Calculated properties

Crystal & Space group & Theory & Remark & Result & observed \\
\hline
CsCaCo4P4 & P4/mmm & DFT-r2SCAN & - & elongation of the equilibrium morphology 1; equilibrium crystal shape (ECS) flatness 2.855; area fraction of the dominant facet family in the Wulff shape 55 %; weighted surface energy of the Wulff shape 0.65 J m-2; formation energy of a 5 nm nanoparticle -0.582 eV atom⁻¹; equilibrium crystal shape (ECS) sphericity Ψ 0.77 & - \\
Fe₈Al₂Si & C2/m, no. 12 & DFT-r2SCAN & - & elongation of the equilibrium morphology 1.02; equilibrium crystal shape (ECS) flatness 1.051; area fraction of the dominant facet family in the Wulff shape 22 %; weighted surface energy of the Wulff shape 2.16 J m-2; formation energy of a 5 nm nanoparticle 0.034 eV atom⁻¹; equilibrium crystal shape (ECS) sphericity Ψ 0.96 & - \\
La₃AlBr₃ & Pm-3m, no. 221 & r²SCAN+rVV10 & - & elongation of the equilibrium morphology 1; equilibrium crystal shape (ECS) flatness 1; weighted surface energy of the Wulff shape 0.587 J m-2; formation energy of a 5 nm nanoparticle -1.326 eV atom⁻¹ & - \\
LaBi₃Se₆ & P2₁/m, no. 11 & r²SCAN+rVV10 & - & elongation of the equilibrium morphology 1.32; equilibrium crystal shape (ECS) flatness 1.12; area fraction of the dominant facet family in the Wulff shape 20 %; weighted surface energy of the Wulff shape 0.46 J m-2; formation energy of a 5 nm nanoparticle -0.806 eV atom⁻¹; equilibrium crystal shape (ECS) sphericity Ψ 0.92 & - \\
YNi₂Ga₅ & Immm, no. 71 & DFT-r2SCAN & - & elongation of the equilibrium morphology 1.04; equilibrium crystal shape (ECS) flatness 1.05; area fraction of the dominant facet family in the Wulff shape 36 %; weighted surface energy of the Wulff shape 1.178 J m-2; formation energy of a 5 nm nanoparticle -0.356 eV atom⁻¹; equilibrium crystal shape (ECS) sphericity Ψ 0.93 & - \\
stannite Cu₂CdSiTe₄ & - & optB86b-vdW & - & elongation of the equilibrium morphology 1; equilibrium crystal shape (ECS) flatness 1.26; area fraction of the dominant facet family in the Wulff shape 36 %; weighted surface energy of the Wulff shape 0.50 J m-2; formation energy of a 5 nm nanoparticle -0.010 eV atom⁻¹; equilibrium crystal shape (ECS) sphericity Ψ 0.95 & - \\
4H-Ag & P63/mmc & r²SCAN+rVV10 & - & elongation of the equilibrium morphology 1; equilibrium crystal shape (ECS) flatness 1; area fraction of the dominant facet family in the Wulff shape 42 %; weighted surface energy of the Wulff shape 1.251 J m-2; formation energy of a 5 nm nanoparticle 0.170 eV atom⁻¹; equilibrium crystal shape (ECS) sphericity Ψ 0.95 & Ag (Fm-3m): mean surface energy 1.14 J/m² (crystal-vapour) \\
Hf₃AlO & Cmcm, no. 63 & r²SCAN+rVV10 & - & elongation of the equilibrium morphology 1.05; equilibrium crystal shape (ECS) flatness 1.099; area fraction of the dominant facet family in the Wulff shape 29 %; weighted surface energy of the Wulff shape 2.09 J m-2; formation energy of a 5 nm nanoparticle -1.070 eV atom⁻¹; equilibrium crystal shape (ECS) sphericity Ψ 0.95 & - \\
Sr2CuTeO6 & I4/m & DFT-r2SCAN & - & elongation of the equilibrium morphology 1; equilibrium crystal shape (ECS) flatness 1.01; weighted surface energy of the Wulff shape 1.07 J m-2; formation energy of a 5 nm nanoparticle -1.915 eV atom⁻¹ & - \\
RaAg2S2 & I41/amd & DFT-r2SCAN & with most of the surface rearranged & elongation of the equilibrium morphology 1.2; equilibrium crystal shape (ECS) flatness 1; area fraction of the dominant facet family in the Wulff shape 44 %; weighted surface energy of the Wulff shape 0.39 J m-2; formation energy of a 5 nm nanoparticle -0.923 eV atom⁻¹; equilibrium crystal shape (ECS) sphericity Ψ 0.92 & - \\
Sc5Te6 & C2/m & r²SCAN+rVV10 & - & elongation of the equilibrium morphology 1.01; equilibrium crystal shape (ECS) flatness 1.015; area fraction of the dominant facet family in the Wulff shape 61 %; weighted surface energy of the Wulff shape 0.53 J m-2; formation energy of a 5 nm nanoparticle -1.286 eV atom⁻¹; equilibrium crystal shape (ECS) sphericity Ψ 0.83 & - \\
Sr2FeO3F & P4/nmm & r²SCAN+U & - & elongation of the equilibrium morphology 1; equilibrium crystal shape (ECS) flatness 1.495; weighted surface energy of the Wulff shape 0.75 J m-2; formation energy of a 5 nm nanoparticle -2.821 eV atom⁻¹ & - \\
chalcopyrite CdSnAs₂ & I-42d, no. 122 & r²SCAN+rVV10 & - & elongation of the equilibrium morphology 1.02; equilibrium crystal shape (ECS) flatness 1; weighted surface energy of the Wulff shape 0.714 J m-2; formation energy of a 5 nm nanoparticle -0.026 eV atom⁻¹; equilibrium crystal shape (ECS) sphericity Ψ 0.97 & - \\
CuHg₂BS₄ & I-4, no. 82 & r²SCAN+rVV10 & - & elongation of the equilibrium morphology 1; equilibrium crystal shape (ECS) flatness 1.16; area fraction of the dominant facet family in the Wulff shape 70 %; weighted surface energy of the Wulff shape 0.48 J m-2; formation energy of a 5 nm nanoparticle -0.250 eV atom⁻¹; equilibrium crystal shape (ECS) sphericity Ψ 0.91 & - \\
TiGeO4 & Cmmm & r²SCAN+rVV10 & - & elongation of the equilibrium morphology 1.24; equilibrium crystal shape (ECS) flatness 1.3; area fraction of the dominant facet family in the Wulff shape 22 %; weighted surface energy of the Wulff shape 1.41 J m-2; formation energy of a 5 nm nanoparticle -2.517 eV atom⁻¹; equilibrium crystal shape (ECS) sphericity Ψ 0.928 & - \\
InSnO₂ & R-3m, no. 166 & r²SCAN+rVV10 & with most of the surface rearranged & elongation of the equilibrium morphology 1.03; equilibrium crystal shape (ECS) flatness 1; area fraction of the dominant facet family in the Wulff shape 66 %; weighted surface energy of the Wulff shape 0.76 J m-2; formation energy of a 5 nm nanoparticle -1.364 eV atom⁻¹; equilibrium crystal shape (ECS) sphericity Ψ 0.90 & - \\
Ca2SnO4 & Pbam & DFT-r2SCAN & - & elongation of the equilibrium morphology 1.436; equilibrium crystal shape (ECS) flatness 1.07; area fraction of the dominant facet family in the Wulff shape 37 %; weighted surface energy of the Wulff shape 1.16 J m-2; formation energy of a 5 nm nanoparticle -2.605 eV atom⁻¹; equilibrium crystal shape (ECS) sphericity Ψ 0.90 & - \\
Y₄Ga₂O₉ & P2₁/c, no. 14 & DFT-r2SCAN & - & elongation of the equilibrium morphology 1.176; equilibrium crystal shape (ECS) flatness 1.16; area fraction of the dominant facet family in the Wulff shape 61 %; weighted surface energy of the Wulff shape 1.09 J m-2; formation energy of a 5 nm nanoparticle -3.149 eV atom⁻¹; equilibrium crystal shape (ECS) sphericity Ψ 0.86 & - \\
Y2Ga3Si & Pmm2 & DFT-r2SCAN & - & elongation of the equilibrium morphology 1.01; equilibrium crystal shape (ECS) flatness 1.05; weighted surface energy of the Wulff shape 1.077 J m-2; formation energy of a 5 nm nanoparticle -0.583 eV atom⁻¹; equilibrium crystal shape (ECS) sphericity Ψ 0.92 & - \\
Pd₄Cu₅Al & P-1, no. 2 & r²SCAN+rVV10 & - & elongation of the equilibrium morphology 1; equilibrium crystal shape (ECS) flatness 1.014; area fraction of the dominant facet family in the Wulff shape 16 %; weighted surface energy of the Wulff shape 1.95 J m-2; formation energy of a 5 nm nanoparticle -0.104 eV atom⁻¹; equilibrium crystal shape (ECS) sphericity Ψ 0.94 & - \\
Sr3Fe2O7 & I4/mmm & DFT-r2SCAN & - & elongation of the equilibrium morphology 1; equilibrium crystal shape (ECS) flatness 1.53; area fraction of the dominant facet family in the Wulff shape 44 %; weighted surface energy of the Wulff shape 0.906 J m-2; formation energy of a 5 nm nanoparticle -2.331 eV atom⁻¹; equilibrium crystal shape (ECS) sphericity Ψ 0.85 & - \\
Y4AsSe3 & I4/mmm & r²SCAN+rVV10 & - & elongation of the equilibrium morphology 1; equilibrium crystal shape (ECS) flatness 1.03; weighted surface energy of the Wulff shape 0.79 J m-2; formation energy of a 5 nm nanoparticle -1.857 eV atom⁻¹; area fraction of {001} facets in the Wulff shape 33.7 % & - \\
Nb2GeC MAX phase & P63/mmc & DFT-r2SCAN & - & elongation of the equilibrium morphology 1.2; equilibrium crystal shape (ECS) flatness 1; area fraction of the dominant facet family in the Wulff shape 45 %; weighted surface energy of the Wulff shape 2.07 J m-2; formation energy of a 5 nm nanoparticle -0.361 eV atom⁻¹; equilibrium crystal shape (ECS) sphericity Ψ 0.94 & - \\
Er₅P₄S & I4/m, no. 87 & DFT-r2SCAN & - & elongation of the equilibrium morphology 1; equilibrium crystal shape (ECS) flatness 1.006; weighted surface energy of the Wulff shape 0.84 J m-2; formation energy of a 5 nm nanoparticle -1.842 eV atom⁻¹; equilibrium crystal shape (ECS) sphericity Ψ 0.81 & - \\